DFT results

Q: What does r2SCAN+rVV10 give for CaZnO2 (space group P-4m2)?
A: The average electron effective mass is 0.29 m_e.

Task: estimate the vdW-DF3-opt1 result for orthorhombic HfSnGe2O8 (space group Pmmm).
Answer: average electron effective mass 0.26 m_e

Q: What does SCAN+rVV10 give for tetragonal Cs2AsF5 (space group I4mm)?
A: The average electron effective mass is 1.56 m_e.

Q: What does HSE06+D3(BJ) give for monoclinic ordered In0.75Ga0.25Te0.5Se0.5 (space group Cm)?
A: The average electron effective mass is 0.14 m_e.

Task: estimate the SCAN+rVV10 result for monoclinic CaY2F8 (space group C2/m) (remark: doubtful: it relaxed to a cell whose proportions differ from the given one's by over 8%).
Answer: average electron effective mass 0.63 m_e

Q: What does AM05 give for monoclinic K2YBiTe4 (space group P2/m) (remark: doubtful)?
A: The average electron effective mass is 0.22 m_e.

Q: What does PBEsol give for monoclinic RbTl2InBr4 (space group P2/m) (remark: doubtful)?
A: The average electron effective mass is 0.33 m_e.

Task: estimate the GLLB-SC result for trigonal ordered Cd0.75Mg0.25Se0.5Te0.5 (space group P3m1).
Answer: average electron effective mass 0.13 m_e

Q: What does PBEsol give for orthorhombic Sc3InBN5 (space group Imm2) (remark: doubtful)?
A: The average electron effective mass is 1.60 m_e.

Task: estimate the PBEsol result for BNbO4 (space group I-4) (remark: doubtful).
Answer: average electron effective mass 2.60 m_e

Task: estimate the r2SCAN result for tetragonal CaSiN2 (space group I-42d).
Answer: average electron effective mass 1.34 m_e

Q: What does optB88-vdW give for Ag3VSe4 (space group P-43m) (remark: doubtful)?
A: The average electron effective mass is 3.53 m_e.